{"compound": "bixbyite In₂O₃", "system": "interstitial As atom (Asᵢ), defect charge of +3", "method": "r2SCAN + T-matrix", "remark": "not checked against measurements; the defect's scattering is probably a little low; a weak resonance can come from the cell's size; rough, as an atom is too loosely held to be harmonic", "phonon-scattering resonance frequency f_res [THz]": 0.83}
{"compound": "(10-10) surface of AlN with one NH₂ group bound to each outermost aluminum atom and one hydrogen atom to each outermost nitrogen atom", "system": "Cl atom (in ClMoO2; bonded to Mo) of the adsorbed product of the step N-H* + MoO2Cl2 → N-MoO2Cl* + HCl, surface concentration Γ = 1.08 nm⁻²", "method": "r2SCAN ΔSCF on r2SCAN+rVV10 geometries", "remark": "its lab check passed, but had no case like this; the product may have lower forms", "Cl 2p3/2 core-level binding energy (CLBE, from the surface's pre-adsorption vacuum level, aligned to one measured peak) [eV]": 202.59}
{"compound": "single gas-phase pair of neutral Co and Ge atoms", "system": "for the lowest-energy unrestricted determinant found", "method": "scalar-relativistic MP2", "remark": "less sure, as one determinant describes the pair poorly; unlike r2SCAN's", "net number of unpaired electrons at 1.8 Å": 3, "net number of unpaired electrons at 2 Å": 3}
{"compound": "InGaZnO₄", "space_group": "P2/m, #10", "system": "Mn substituting for Ga (Mn_Ga), row-ordered Ga/Zn, charge state +2, S = 1, approximately Cs symmetry", "method": "PBEsol on HSE06 geometries", "total spin population on the Ga atoms [electrons]": 0.01, "total spin population on the In atoms [electrons]": 0.01, "total spin population on the Mn atoms [electrons]": 1.71, "total spin population on the O atoms [electrons]": 0.27, "total spin population on the Zn atoms [electrons]": 0.00}
{"compound": "reaction Al(CH3)3F* → Al(CH3)3* + F* on Al-terminated RuAl(100) precovered with 16.7 F per nm²", "system": "simulation cell of 1.07 nm² in the surface plane", "method": "rev-vdW-DF2", "remark": "this method puts whole depositions too far uphill; the surface itself rearranges; an adsorbed state may be short-lived; the search may have missed a lower arrangement of the layer", "reaction energy with each species adsorbed separately [eV]": 0.09}
{"compound": "am-SiO₂ with a surface concentration of 4.1 Si-CH₃ moieties per nm²", "system": "surface Si atom (bonded to 3 O, and to O of the adsorbate; 1.5 Å below the adsorbate-free surface's top heavy atom) beside reacted O3 (split into CH3O (with CH3 from the slab, with no bond to the surface) and O2 (on C and Si)), surface concentration Γ = 0.69 nm⁻²", "method": "PBEsol ΔSCF on r2SCAN+rVV10 geometries", "remark": "its lab check passed, but had no case like this; one small patch, and a learned potential made the glass; other products may be lower", "Si 2p3/2 core-level binding energy (CLBE, from the surface's pre-adsorption vacuum level, aligned to one measured peak) [eV]": 107.70, "Si 2p3/2 chemical shift referenced to the substrate's own Si 2p3/2 line [eV]": -0.13}
{"compound": "CuAu-I GaAlAs₂", "system": "Si substituting for Al (Si_Al), chemically ordered alloy, elemental reservoirs (Δμ_i = 0 for all species)", "method": "HSE06", "remark": "not checked against measurements", "energy of defect formation with the Fermi level at the gap centre [eV]": 1.29, "energetically most favorable charge state, Fermi level halfway between VBM and CBM [e]": 1, "energy of formation for net charge +1 with the electron chemical potential at the VBM [eV]": 0.37}
{"compound": "antipolar orthorhombic (Pbca) Hf0.5Zr0.5O2 with Y on 6.25% of the cation sites, compensating vacancies on 1.56% of the O sites and uncompensated vacancies on 3.12% of the O sites", "system": "stress-free, one quasi-random Hf15Zr15Y2O61 cell", "method": "HSE06 on r2SCAN+rVV10 geometries", "remark": "not checked against measurements", "top of the occupied states relative to that of the polar Pca2_1 phase, anion-aligned [eV]": 0.26, "conduction band minimum relative to that of the polar Pca21 phase (aligned at the anions) [eV]": -0.32}
{"compound": "the gas-phase ion-pair formation e⁻ + ZrCl3(NH2) → ZrCl2(NH2)⁺ + Cl⁻ + e⁻", "method": "B2GP-PLYP-D3(BJ)//ωB97X-D3(BJ)", "remark": "not checked against measurements", "thermodynamic energy threshold E_thr at 0 K [eV]": 8.61}
{"compound": "Au/β-Si₃N₄(0001) (single adatom, clean surface)", "method": "rev-vdW-DF2", "remark": "the same calculation in r2SCAN+rVV10 missed its lab check on barriers; the surface is metastable, as it has a lower form", "E_a for hopping along the fast-diffusion direction [eV]": 1.451}
{"compound": "an O vacancy in amorphous In-Ga-Zn oxide (In:Ga:Zn = 3:1:1)", "method": "r2SCAN", "remark": "a learned potential made the glass; not checked against measurements; the RPA puts such levels lower in energy; leaves out sites that trap nothing; some of its traps are shallow in r2SCAN, and may ionise in a larger cell", "σ[ε(+2/0)], site-to-site [eV]": 0.32, "site-to-site standard deviation of the +2/0 thermodynamic transition level, allowing any energy-lowering hop in each charge state [eV]": 0.27, "standard deviation over sites of the +2/0 transition level, both charges at one site [eV]": 0.31}
{"compound": "6-cation-layer brookite TiO₂(001) slab in vacuum", "system": "indexed with a = 9.2 Å, b = 5.4 Å, c = 5.1 Å, coverage of 2 NH₃ per 50 Å² on each surface", "method": "r2SCAN+rVV10", "remark": "not checked against measurements", "mean QTAIM charge of the cations in cation plane 1 from the surface (top and bottom averaged) [e]": 2.29, "mean QTAIM charge of the cations in cation plane 2 from the surface (top and bottom averaged) [e]": 2.34, "mean QTAIM charge of the cations in cation plane 3 from the surface (top and bottom averaged) [e]": 2.35}
{"compound": "pseudomorphic Al on bare MgO(100)", "method": "PBEsol", "remark": "the same calculation in r2SCAN+rVV10 missed its lab check on wetting", "ΔE_f (ML 1) per atom vs. unstrained bulk metal, negative for wetting [eV]": 0.86, "incremental formation energy per atom of layer 2 vs. unstrained bulk metal [eV]": 0.12, "incremental formation energy per atom of layer 3 vs. unstrained bulk metal [eV]": 0.06, "surface energy change Δγ at 1 ML, with the film metal referenced to its bulk [J m-2]": 1.57, "E_b(1 ML) = (E_slab + N E_atom − E_ML/slab)/N [eV]": 2.94}
{"compound": "gaseous SbOF", "system": "name: fluorooxoantimony", "method": "ωB97X-D3(BJ)", "Hirshfeld charge on Sb [e]": 0.69, "Hirshfeld charge on O [e]": -0.42, "Hirshfeld charge on F [e]": -0.27}
{"compound": "Ti", "space_group": "P6₃/mmc, #194", "system": "interstitial H atom (Hᵢ), at 1 bar H₂, assuming no compound formation", "method": "RPBE on rescaled r2SCAN geometries", "remark": "beyond the dilute limit, so only a formal value", "log10 of the hydrogen solubility (atoms per host atom) at 100 °C": 0.6, "log10 of the hydrogen solubility (atoms per host atom) at 400 °C": -1.1, "log10 of the hydrogen solubility (atoms per host atom) at 800 °C": -1.9}
{"compound": "gaseous Al(OAc)3", "system": "name: tris(acetato)aluminium", "method": "ωB97M-V without VV10//ωB97X-D3(BJ)", "molecular dipole moment [D]": 0.17}
{"compound": "organosilicate glass (SiCOH) with two methyl groups to three Si (modelled as Si27C18O45H54)", "system": "one Xe atom, at one cell's bottleneck, centred 2.39 Å from the nearest atom of the undisturbed glass, closest contact Xe to H 2.91 Å", "method": "transition-state theory on r2SCAN+rVV10", "remark": "not checked against measurements; the glass is a bond-switching model; uncertain by an order of magnitude or more; a real film may be far more permeable", "log10 permeability coefficient (mol m⁻¹ s⁻¹ Pa⁻¹) for that cell at 25 °C, dilute gas": -21.2, "log10 permeability coefficient (mol m⁻¹ s⁻¹ Pa⁻¹) for that cell at 200 °C, dilute gas": -18.5, "log10 permeability coefficient (mol m⁻¹ s⁻¹ Pa⁻¹) for that cell at 400 °C, dilute gas": -17.1}
{"compound": "gaseous WCl(NH2)⁺", "system": "quartet, cation of: amidochlorotungsten", "method": "PBE0-D3(BJ)//ωB97X-D3(BJ)", "remark": "the doublet is spin-contaminated, so the true gap may differ much", "E_elec(S = 1/2) − E_elec(S = 3/2) [eV]": 0.61}
{"compound": "•C≡Si_3 centre near the polar-face 4H-SiC/SiO₂ interface", "system": "0.8 Å into the 4H-SiC from interface 2, the C face, (000-1), of 4H-SiC against SiO2, total charge 0, reaction: C• + HF → C-F + H", "method": "RPBE", "remark": "one path at one site in one model; not checked against measurements", "energy of the reaction-path starting point relative to the neutral dangling bond and HF at infinite separation [eV]": 0.07, "saddle-point energy relative to the neutral dangling bond and HF at infinite separation [eV]": 3.42, "E_FS relative to neutral DB + HF(g) [eV]": 2.79, "ΔE of reaction, isolated reactants to isolated products [eV]": 2.65}
{"compound": "bare surface of noncrystalline Al₂O₃", "system": "etch step HCl(g) → Cl (on 1 Al) + H (on 1 O) (HCl splitting its H-Cl bond, starting over Al and O), periodic slab with a lateral area of 1.11 nm²", "method": "r2SCAN+rVV10", "remark": "one patch of a glass that a learned potential made", "ZPE correction to E_ads (before reaction) [eV]": 0.06, "ZPE correction to the reaction energy (separated reactants → product) [eV]": 0.14}
{"compound": "NiAl", "space_group": "Pm-3m, #221", "system": "one N atom captured by the Al monovacancy, N with 2 Ni and 3 Al neighbors, one Ni having left its site to become an antisite on the Al sublattice", "method": "r2SCAN", "remark": "not checked against measurements; the lone vacancy reconstructs, with one Ni atom moved from its own site to a site of Al", "interstitial N–vacancy binding energy without zero-point correction (positive = attractive) [eV]": 1.17, "E_bind(N_i–vacancy) incl. ZPE (attraction positive) [eV]": 1.17}
{"compound": "the gas-phase reaction ZrCp(OiPr)3 → ZrCp(OH)(OiPr)2 + propene", "method": "ωB97M(2)//PBE0-D3(BJ)", "remark": "not checked against measurements", "heat of reaction at 298 K (ΔH, negative if exothermic) [kJ/mol]": 74.9}
{"compound": "N₂H₄/m-ZrO₂(-111) (clean surface)", "system": "undissociated, 0.75 molecules/nm²", "method": "r2SCAN+rVV10", "shortest interfacial N-Zr bond, adsorbate N to substrate Zr [angstrom]": 2.48, "shortest H···O hydrogen-bond distance (adsorbate N-H donor) [angstrom]": 1.88, "largest N-H bond length change upon adsorption [angstrom]": 0.028, "maximum change in N–N bond length upon adsorption [angstrom]": 0.019}
{"compound": "single B dopant replacing a host atom 4.4 Å under the Mo(110) surface", "method": "rev-vdW-DF2", "remark": "this method missed its lab check on pure metals", "substitutional incorporation energy (B source: gaseous BH₃ minus 3/2 H₂, Mo sink: crystalline Mo) [eV]": 0.78}